formula & symmetry & method & ΔH$_f$ [eV/atom] \\
\hline
Mg$_{15}$Os$_6$Sb$_2$H$_{36}$ & P$\bar{3}$m1 & r2SCAN & -0.41 \\